With DFT-r2SCAN, we obtain for Sr₂PdPt (space group No. 11) a mean imaginary part of the interband dielectric function from 800 to 2500 nm of 24.